Calculated properties

NbGaSi (Cmcm), (131) surface by r2SCAN meta-GGA => E_vac − EF 4.36 eV
Al₃Cu₂CsO₆ (P2₁/m) by r2SCAN meta-GGA => mass per unit volume 4.32 g/cm³, E_compound − E_competing phases 83 meV/atom, cohesive energy Ec 5.39 eV/atom, density of states at the Fermi energy 0.20 per eV per atom
Sr23O22(O2)2 (P4mm) by r2SCAN meta-GGA => volume per atom 17.3 Å3/atom
SnAl₂O₄ (Ama2) by HSE06 hybrid DFT => computed band-gap energy 4.69 eV
Ag11Sb (C2/m), (001) surface, slab: large by r2SCAN meta-GGA => r²SCAN adsorption energy of S 0.21 eV
InTa (P4/nmm) by r2SCAN meta-GGA => volume per atom 20.4 Å3/atom
LaTiSbO6 (P312) by HSE06 hybrid DFT => computed smallest direct gap 4.88 eV, mass per unit volume 5.51 g/cm³, E_compound − E_competing phases -13 meV/atom
In₅LiSe₄S₄ (F4̄3m) by r2SCAN+rVV10 => modulus of elasticity in shear 22 GPa, modulus of elasticity in tension 59 GPa
SrPd2As2 (P4/nmm), (103) surface by r2SCAN meta-GGA => E_surf 0.75 J/m^2
MgCaSe₂ (R3̄m), carriers: holes by HSE06 with spin-orbit coupling where it matters, averaged at 300 K, over all directions => ⟨mh*⟩ (HSE06) 0.69 m₀
SbO(SO4)F (P21/c) by r2SCAN+rVV10 => volume per atom 11.6 Å3/atom
RuAlO₄ (P2₁/c) by r2SCAN meta-GGA => mass per unit volume 5.43 g/cm³, E_compound − E_competing phases 7 meV/atom, cohesive energy Ec 5.53 eV/atom
TiZr₂Pb₃O₉ (P3m1) by r2SCAN+rVV10 => electron effective mass m* 1.86 m₀
GaMg₂NaTe₄ (C2/m) by r2SCAN+rVV10 => volume per atom 33.4 Å3/atom
Tb₂PbI₂ (P3̄m1) by r2SCAN+rVV10 => volume per atom 35.6 Å3/atom
Os₁₀Ta₃Zr₂Sc₅ (I4/mmm) by r2SCAN meta-GGA => bulk elastic modulus 228 GPa
ThGe (P63/mmc), (0001) surface by r2SCAN meta-GGA => E_vac − EF 4.57 eV
MgCd3Te4 (I-42m) by HSE06 hybrid DFT => computed smallest direct gap 1.95 eV
AlNa₃Te₃ (Cmc2₁) by r2SCAN+rVV10 => formation energy per atom -0.92 eV/atom
VBa₂S₄ (Pnma) by r2SCAN meta-GGA (remark: the magnetic order is undecided) => maximum on-site magnetic moment 0.86 μ_B, volume magnetization μ0M 0.06 T, energy by which FM order is favored over the best competing order 4 meV per magnetic atom
NaSrCdInS4 (P2/m) by r2SCAN+rVV10 => volume per atom 22.2 Å3/atom
VBi₃O₇ (P1̄), (0 1 2̄) slab by r2SCAN meta-GGA => E_surf 0.46 J/m^2
ScHf2N (R3m) by r2SCAN meta-GGA => bulk elastic modulus 136 GPa
Ru₃Sc₄BaSb (P4/nmm) by r2SCAN meta-GGA => mass per unit volume 6.26 g/cm³, E_compound − E_competing phases -12 meV/atom, cohesive energy Ec 5.16 eV/atom, density of states at the Fermi energy 0.49 per eV per atom
Au₂BaGeS₄ (I222) by r2SCAN meta-GGA => formation energy per atom -0.87 eV/atom
Ag₅Os₆Re₃Hf₁₂ (Cmmm), (1 0 0) slab by r2SCAN meta-GGA => adsorption energy of intact H₂O (r²SCAN) -0.28 eV
FeSc₂ (P1̄) by r2SCAN meta-GGA => volume per atom 19.8 Å3/atom
SnCrF₇ (Imma) by r2SCAN meta-GGA => magnetization M 0.00 Bohr magnetons per atom
Sc₂NaS₃ (P6₃/mmc), (0001) slab by r2SCAN meta-GGA => E_surf 0.64 J/m^2
BaInI3 (P63/m) by r2SCAN meta-GGA => modulus of elasticity in shear 12 GPa, modulus of elasticity in tension 30 GPa
LaCsTe₄ (P4/nbm) by r2SCAN+rVV10 => volume per atom 39.3 Å3/atom
MgScZrN3 (C2/m) by r2SCAN meta-GGA => modulus of elasticity in shear 147 GPa, modulus of elasticity in tension 355 GPa